Calculated properties

PBEsol+D3(BJ) predicts that La2Sn2O7 pyrochlore has a computed widest gap near the Fermi level of 2.692 eV and a computed gap between filled and empty levels of 2.692 eV. Experiment gives it a band gap of 4.3 eV (pyrochlore).
GGA-PBEsol gives orthorhombic TiNiSi(010) surface (5.4 Å film) a surface energy of 2.81 J/m2.
SevenNet-l3i5 (machine-learned potential) predicts that K2MgH2F2(001) surface (I4/mmm, No. 139) (13.3 Å film) has a surface energy of 0.13 J/m2.
GGA-PBEsol predicts that PdPtSTe (Pmm2, No. 25) (remark: doubtful) has a density of states within about 0.4 eV of the Fermi level of 0.218 states/eV per atom.
GGA-PBE predicts that rock-salt PbS(110) surface (8.3 Å film) (remark: doubtful: it includes the strain energy of another functional's geometry) has a surface energy of 0.25 J/m2.
GGA-PBE predicts that a two-dimensional structure of 2H-TaS2 (1 layer) has a density of states within about 0.2 eV of the Fermi level of 0.738 states/eV per atom.
r²SCAN predicts that the point defect I(Te) (site 3 of 7) in Mo4SeTe7 (P3m1, No. 156) (1 in 21) (remark: doubtful: the moment doesn't fit the electron count, so bands are partly filled on this k-mesh) has a net spin moment of the cell of 0.590 μB and a largest spin moment on one atom of 0.159 μB.
GGA-PBE gives the (11-20) surface of 2H-CuInO2 (P63/mmc) (8.4 Å film) an ionization energy of 4.60 eV.
MACE-MPA-0 (machine-learned potential) predicts that LiSi2N3 (Cmc21, No. 36) has a volume of 9.9 Å³/atom.
r²SCAN predicts that the point defect Bi(Ta) in a sheet of TaMoSe4 (25% Bi) has a density of states within about 0.4 eV of the Fermi level of 0.325 states/eV per atom.
revPBE+D3(BJ) gives the point defect V(Ga) (q = 0) in a sheet of GaSe (36-atom cell) (remark: doubtful: the moment doesn't fit the electron count, so bands are partly filled on this k-mesh) a computed widest gap near the Fermi level of 1.425 eV and a computed gap between filled and empty levels of 0.000 eV.
GGA-PBEsol predicts that the point defect V(Ti) (q = 0) (site 1 of 3) in NbTi3C2Si2 (Pmm2, No. 25) (32-atom cell, from the pure elements) has a formation energy of 3.59 eV.
rev-vdW-DF2 predicts that Ru3Ga (I4/mmm, No. 139) has a density of states within about 0.2 eV of the Fermi level of 1.162 states/eV per atom and a mean Fermi velocity of 3.547 10⁵ m/s.
GGA-PBEsol gives InAlPAs (Cc, No. 9) a formation energy of -0.35 eV/atom.
GGA-PBE gives L10 PdPt a density of 16.26 g/cm³, a mean distance to the nearest neighbour of 2.791 Å, a mean distance from Pd to its 12 nearest neighbours of 2.792 Å and a mean distance from Pt to its 12 nearest neighbours of 2.792 Å.
PW91 gives Pd6Si2Ge (P-6) a computed band gap of 0.00 eV.
GGA-PBEsol predicts that L12 Fe3Ge(111) surface (4.2 Å film) has a work function of 4.82 eV.
GGA-PBEsol gives Co2PdNi (R-3m, No. 166) a lattice constant a of 2.554 Å, a lattice constant c of 49.35 Å, a density of 10.11 g/cm³, a mean distance to the nearest neighbour of 2.464 Å and a shortest distance between two atoms of 2.431 Å.
rVV10 predicts that the point defect In(Ge) (site 2 of 3) in Ge3Bi2Te6 (Cm, No. 8) (1 in 9) has a density of states within about 0.4 eV of the Fermi level of 0.217 states/eV per atom.
rev-vdW-DF2 predicts that SnWO5 (Pmma, No. 51) has a lattice constant a of 3.873 Å and a lattice constant b of 3.721 Å.
GGA-PBEsol gives the point defect Sn(Ga) (next to 4 P) in InGaPSb (P3m1, No. 156) (25% Sn) (remark: doubtful) a net spin moment of the cell of 0.103 μB and a largest spin moment on one atom of 0.029 μB.
PET-OMAD-S (machine-learned potential) gives the point defect V(Al) (q = 0) (next to 8 Al and 4 Cu) in CuAl3 (P4/mmm, No. 123) (32-atom cell, Cu-rich) a formation energy of 0.78 eV.
LDA predicts that Fe2Co3Ni3 (P-4m2) (remark: doubtful: it includes the strain energy of another functional's geometry) has a formation energy of -0.01 eV/atom.
GGA-PBEsol predicts that MgPd3N3F3 (Pm, No. 6) (remark: doubtful: it includes the strain energy of another functional's geometry) has a formation energy of -0.43 eV/atom.
MACE-MPA-0+D3(BJ) (machine-learned potential) gives the point defect Si(Mg) (q = 0) (site 2 of 2) in Mg2GeSiO6 (R3, No. 146) (40-atom cell, from the pure elements) a formation energy of 4.34 eV.
GGA-PBEsol predicts that WP(11-20) surface (P-6m2, No. 187) (8.0 Å film) has a mean distance to the nearest neighbour of 2.415 Å, a distance between the film's outermost nuclei of 6.796 Å and a shortest distance between two atoms of 2.376 Å.
GGA-PBEsol gives alpha-cristobalite SiO2(001) surface (P41212, No. 92) (5.3 Å film) an ionization energy of 7.69 eV. Experimentally, SiO2 (amorphous) has an ionisation energy of 9.4 eV.
r²SCAN predicts that Mg2SnZn3S3Se3 (P31m) (remark: doubtful: it includes the strain energy of another functional's geometry) has an energy of mixing from MgZnSSe and SnZnSSe in the P3m1 structure of 65.38 meV/atom.
optB88-vdW predicts that Ga2Ta3(100) surface (P4/mbm, No. 127) (13.7 Å film) (remark: doubtful: it includes the strain energy of another functional's geometry) has a surface energy of 2.75 J/m2.
r²SCAN predicts that AuCuSnBi(11-20) surface (P3m1, No. 156) (8.9 Å film) (remark: doubtful: it includes the strain energy of another functional's geometry) has a surface energy of 0.63 J/m2.
GFN1-xTB (tight binding) gives In4Ga6ScAlN12 (Cm, No. 8) a volume of 13.8 Å³/atom.
GGA-PBE gives the point defect Al(Zn) in LaZnPO (P4/nmm, No. 129) (under -2.4% of biaxial strain in the (001) plane (on the ordered crystal's own axes), 1 in 8) a lattice constant a of 3.948 Å, a lattice constant c of 9.085 Å, a mean distance from the doped site to its 8 nearest neighbours of 2.626 Å and a change in volume per atom of -0.529 %.